Task: estimate the RPBE//r2SCAN+rVV10 result for the removal of one surface atom as SiI(g) on clean p(2×2)-reconstructed Si(100) surface with asymmetric (buckled) dimers after uptake of 3.4 I atoms/nm² (periodic surface cell, 1.18 nm² in area) (remark: not checked against measurements; an upper bound).
Answer: lowest removal energy found among the sites, with any ligands supplied by the surface 4.80 eV

Q: What does r2SCAN+rVV10 give for the removal of one surface atom as NH3(g) on β-Si$_3$N$_4$(0001) surface with OH and NH densities of 6.0 and 6.0 per nm², after 0.7 HCl per nm² were adsorbed (periodic surface cell, 1.50 nm² in area) (remark: not checked against measurements; an upper bound; the starting surface has a lower form)?
A: The lowest removal energy found among the sites, with any ligands supplied by the surface is 4.67 eV.

Task: estimate the rev-vdW-DF2//r2SCAN+rVV10 result for the removal of one surface atom as HfF4(g) on fluorinated monoclinic HfO2(001), with 7.6 bridging F per nm², after replacing 2.8 O per nm² by 2 F each (1.05 nm² cell) (remark: not checked against measurements; a rebuilt layer, which a real surface needn't reach; an upper bound; the starting surface has a lower form).
Answer: lowest removal energy found among the sites, with any ligands supplied by the surface 4.08 eV

Task: estimate the r2SCAN+rVV10 result for the removal of one surface atom as H2O(g) on surface obtained by adsorbing 1.6 HF per nm² on the bare (001) face of anatase TiO$_2$ (periodic surface cell, 1.28 nm² in area) (remark: not checked against measurements; a rebuilt layer, which a real surface needn't reach; an upper bound; the starting surface has a lower form).
Answer: lowest removal energy found among the sites, with any ligands supplied by the surface 2.88 eV

Q: What does RPBE//r2SCAN+rVV10 give for the removal of one surface atom as C(g) on diamond(100)-(2×1), with one H on each dimer atom, after adsorbing 7.9 O per nm² (periodic surface cell, 1.01 nm² in area) (remark: not checked against measurements; an upper bound)?
A: The lowest removal energy found among the sites, with any ligands supplied by the surface is 9.10 eV.

Q: What does rev-vdW-DF2//r2SCAN+rVV10 give for the removal of one surface atom as SiCl2(g) on Si0.5Ge0.5(100)-(2×1), with one Cl on each dimer atom, after adsorbing 6.5 O per nm² (1.23 nm² cell) (remark: not checked against measurements; a rebuilt layer, which a real surface needn't reach; an upper bound; one random arrangement of the alloy)?
A: The lowest removal energy found among the sites, with any ligands supplied by the surface is 3.03 eV.

Task: estimate the rev-vdW-DF2//r2SCAN+rVV10 result for the removal of one surface atom as AlBr3(g) on hydroxylated α-Al$_2$O$_3$(0001) with 15.3 bridging OH/nm², after substitution of 10.2 OH/nm² by Br (periodic surface cell, 1.37 nm² in area) (remark: not checked against measurements; a rebuilt layer, which a real surface needn't reach; an upper bound).
Answer: lowest removal energy found among the sites, with any ligands supplied by the surface 1.08 eV

Task: estimate the r2SCAN+rVV10 result for the removal of one surface atom as SnF4(g) on initially bare rutile SnO2(110), after adsorbing 4.7 HF per nm² (1.29 nm² cell) (remark: not checked against measurements; an upper bound; sensitive to the slab's thickness).
Answer: lowest removal energy found among the sites, with any ligands supplied by the surface 8.28 eV

Task: estimate the r2SCAN+rVV10 result for the removal of one surface atom as GaBr(g) on initially bare GaAs(110), after adsorbing 1.5 Br per nm² (1.35 nm² cell) (remark: not checked against measurements; an upper bound).
Answer: lowest removal energy found among the sites, with any ligands supplied by the surface 2.72 eV

Task: estimate the RPBE//r2SCAN+rVV10 result for the removal of one surface atom as Rh(g) on N-covered Rh(111) at a coverage of 4.0 N atoms/nm², starting from the clean surface (periodic surface cell, 0.75 nm² in area) (remark: not checked against measurements; an upper bound; its electronic state is in doubt; r2SCAN+rVV10's magnetism here may be an artefact).
Answer: lowest removal energy found among the sites, with any ligands supplied by the surface 5.70 eV

Task: estimate the HSE06//r2SCAN+rVV10 result for the removal of one surface atom as InCl(g) on InP (110) surface, bare before adsorption, with 2.7 × 10¹⁴ Cl atoms/cm² adsorbed (periodic surface cell, 1.47 nm² in area) (remark: not checked against measurements; a rebuilt layer, which a real surface needn't reach; an upper bound).
Answer: lowest removal energy found among the sites, with any ligands supplied by the surface 2.29 eV

Task: estimate the RPBE//r2SCAN+rVV10 result for the removal of one surface atom as H2S(g) on 2D MoS$_2$ (one monolayer thick) after uptake of 1.4 H atoms per nm² (periodic surface cell, 1.40 nm² in area) (remark: not checked against measurements; an upper bound).
Answer: lowest removal energy found among the sites, with any ligands supplied by the surface -0.77 eV

Q: What does RPBE//r2SCAN+rVV10 give for the removal of one surface atom as Pd(g) on Cl-covered Pd(111) at a coverage of 5.1 Cl atoms/nm², starting from the clean surface (periodic surface cell, 0.79 nm² in area) (remark: not checked against measurements; an upper bound; its electronic state is in doubt; r2SCAN+rVV10's magnetism here may be an artefact)?
A: The lowest removal energy found among the sites, with any ligands supplied by the surface is 3.38 eV.

Task: estimate the RPBE//r2SCAN+rVV10 result for the removal of one surface atom as AuF3(g) on initially bare Au(100), after adsorbing 8.9 F per nm² (1.34 nm² cell) (remark: not checked against measurements; a rebuilt layer, which a real surface needn't reach; an upper bound).
Answer: lowest removal energy found among the sites, with any ligands supplied by the surface 1.60 eV

Task: estimate the r2SCAN+rVV10 result for the removal of one surface atom as GaBr3(g) on initially bare GaN(10$\bar{1}$0) surface at HBr coverage of 6.1 nm⁻² (periodic surface cell, 0.99 nm² in area) (remark: not checked against measurements; an upper bound).
Answer: lowest removal energy found among the sites, with any ligands supplied by the surface 4.96 eV

Task: estimate the r2SCAN+rVV10 result for the removal of one surface atom as H2O(g) on amorphous SiO$_2$ with free OH (rearranged, 2.8 HF adsorbed per nm²) (periodic surface cell, 1.45 nm² in area) (remark: not checked against measurements; a rebuilt layer, which a real surface needn't reach; an upper bound; one patch of a glass that a learned potential made).
Answer: lowest removal energy found among the sites, with any ligands supplied by the surface 0.90 eV

Task: estimate the rev-vdW-DF2//r2SCAN+rVV10 result for the removal of one surface atom as TaO2(g) on initially bare cubic TaN(100), after replacing 10.4 N per nm² by 2 O each (periodic surface cell, 0.77 nm² in area) (remark: not checked against measurements; a rebuilt layer, which a real surface needn't reach; an upper bound; r2SCAN+rVV10's magnetism here may be an artefact; the slab may be too thin; the starting surface has a lower form).
Answer: lowest removal energy found among the sites, with any ligands supplied by the surface 6.45 eV

Q: What does RPBE//r2SCAN+rVV10 give for the removal of one surface atom as SrBr2(g) on SrTiO$_3$(001) (tetragonal, SrO-terminated), starting from the bare surface, with 5.0 O per square nanometre exchanged for 2 Br apiece (periodic surface cell, 1.21 nm² in area) (remark: not checked against measurements; a rebuilt layer, which a real surface needn't reach; an upper bound)?
A: The lowest removal energy found among the sites, with any ligands supplied by the surface is 1.75 eV.

Task: estimate the RPBE//r2SCAN+rVV10 result for the removal of one surface atom as GeO(g) on Ge(111), with one H on each top Ge atom, after adsorbing 7.2 O per nm² (1.25 nm² cell) (remark: not checked against measurements; an upper bound).
Answer: lowest removal energy found among the sites, with any ligands supplied by the surface 2.86 eV

Q: What does r2SCAN+rVV10 give for the removal of one surface atom as ZrBr4(g) on restructured clean m-ZrO$_2$(001) after substituting 2 Br for each of 5.6 O atoms per nm² (periodic surface cell, 1.07 nm² in area) (remark: not checked against measurements; a rebuilt layer, which a real surface needn't reach; an upper bound)?
A: The lowest removal energy found among the sites, with any ligands supplied by the surface is 2.30 eV.

Q: What does r2SCAN+rVV10 give for the removal of one surface atom as H2O(g) on (010)-oriented α-MoO$_3$ with 1.5 HCl/nm² adsorbed on a previously adsorbate-free surface (periodic surface cell, 1.29 nm² in area) (remark: not checked against measurements; an upper bound; the slab may be too thin)?
A: The lowest removal energy found among the sites, with any ligands supplied by the surface is 1.05 eV.

Task: estimate the r2SCAN+rVV10 result for the removal of one surface atom as Co(g) on Co(0001) at zero adsorbate coverage (periodic surface cell, 0.63 nm² in area) (remark: not checked against measurements; an upper bound).
Answer: lowest removal energy found among the sites, with any ligands supplied by the surface 6.23 eV

Q: What does RPBE//r2SCAN+rVV10 give for the removal of one surface atom as H2O(g) on initially bare MgO(100) surface at HCl coverage of 8.5 nm⁻² (periodic surface cell, 1.41 nm² in area) (remark: not checked against measurements; a rebuilt layer, which a real surface needn't reach; an upper bound)?
A: The lowest removal energy found among the sites, with any ligands supplied by the surface is 2.06 eV.

Q: What does r2SCAN+rVV10 give for the removal of one surface atom as IrO2(g) on initially bare Ir(100), after adsorbing 20.4 O per nm² (1.18 nm² cell) (remark: not checked against measurements; a rebuilt layer, which a real surface needn't reach; an upper bound; its electronic state is in doubt; r2SCAN+rVV10's magnetism here may be an artefact; this coverage is unstable against its neighbours, or a lower structure was missed)?
A: The lowest removal energy found among the sites, with any ligands supplied by the surface is 5.74 eV.

Q: What does r2SCAN+rVV10 give for the removal of one surface atom as LaCl3(g) on La$_2$O$_3$(0001) (hexagonal), starting from the bare surface, with 3.3 O per square nanometre exchanged for 2 Cl apiece (periodic surface cell, 1.20 nm² in area) (remark: not checked against measurements; a rebuilt layer, which a real surface needn't reach; an upper bound)?
A: The lowest removal energy found among the sites, with any ligands supplied by the surface is 6.85 eV.

Task: estimate the HSE06//r2SCAN+rVV10 result for the removal of one surface atom as Si(g) on initially unpassivated 4H-SiC(11$\bar{2}$0) with 3.7 nm⁻² adsorbed S (periodic surface cell, 1.07 nm² in area) (remark: not checked against measurements; an upper bound).
Answer: lowest removal energy found among the sites, with any ligands supplied by the surface 8.16 eV

Q: What does r2SCAN+rVV10 give for the removal of one surface atom as CuF(g) on F-covered Cu(100) at a coverage of 3.9 F atoms/nm², starting from the clean surface (periodic surface cell, 1.01 nm² in area) (remark: not checked against measurements; an upper bound)?
A: The lowest removal energy found among the sites, with any ligands supplied by the surface is 4.11 eV.

Task: estimate the r2SCAN+rVV10 result for the removal of one surface atom as Ru(g) on initially bare Ru(10-10), after adsorbing 8.7 H per nm² (0.92 nm² cell) (remark: not checked against measurements; an upper bound; its electronic state is in doubt; r2SCAN+rVV10's magnetism here may be an artefact).
Answer: lowest removal energy found among the sites, with any ligands supplied by the surface 8.06 eV

Task: estimate the HSE06//r2SCAN+rVV10 result for the removal of one surface atom as WO2F2(g) on initially bare m-WO$_3$(001) after adsorption of 1.8 HF/nm² (periodic surface cell, 1.08 nm² in area) (remark: not checked against measurements; an upper bound).
Answer: lowest removal energy found among the sites, with any ligands supplied by the surface 3.31 eV

Q: What does rev-vdW-DF2//r2SCAN+rVV10 give for the removal of one surface atom as AlCl3(g) on AlN(10-10), with one OH on each top Al and one H on each top N, after adsorbing 6.5 HCl per nm² (0.93 nm² cell) (remark: not checked against measurements; a rebuilt layer, which a real surface needn't reach; an upper bound; the starting surface has a lower form)?
A: The lowest removal energy found among the sites, with any ligands supplied by the surface is 3.36 eV.

Q: What does RPBE//r2SCAN+rVV10 give for the removal of one surface atom as ZrF4(g) on initially bare ZrN(100), after adsorbing 19.1 F per nm² (0.84 nm² cell) (remark: not checked against measurements; a rebuilt layer, which a real surface needn't reach; an upper bound; the slab may be too thin)?
A: The lowest removal energy found among the sites, with any ligands supplied by the surface is -0.04 eV.

Task: estimate the rev-vdW-DF2//r2SCAN+rVV10 result for the removal of one surface atom as AgO(g) on O-covered Ag(111) at a coverage of 10.4 O atoms/nm², starting from the clean surface (periodic surface cell, 0.86 nm² in area) (remark: not checked against measurements; a rebuilt layer, which a real surface needn't reach; an upper bound).
Answer: lowest removal energy found among the sites, with any ligands supplied by the surface 3.98 eV